| Compound | Case | Method | Remark | Result |
|---|---|---|---|---|
| substrate-free Hf₀.₅Zr₀.₅O₂ film 8 cation layers thick, cut parallel to the (112) plane of the tetragonal P42/nmc crystal | indexed on a 3.6 × 3.6 × 5.2 Å cell, Hf and Zr in alternate planes, with 3 × (O replaced by 2 F) on each face per 37 Å² cell | LDA on r²SCAN+rVV10 geometries | not checked against measurements; the film left that phase as it relaxed, and what it became depends on the search; rough, as the bare film leaves this phase | substitution energy per O replaced with 2 F, relative to the clean slab, with HF as reactant and H₂O as by-product (negative if exothermic) -2.151 eV |
| outward C diffusion at Si-terminated C54 TiSi₂(111) | axes a < b < c, 1.5 C atoms/nm², from its most stable site 2.15 to 4.3 Å deep to that up to 2.15 Å deep | rev-vdW-DF2 | not checked against measurements; the clean surface is partly reconstructed | overall barrier height excluding zero-point energy 0.42 eV; zero-point energy (ZPE) contribution to the activation barrier -0.01 eV; kinetic prefactor (300 °C) 7.1e+12 s⁻¹ |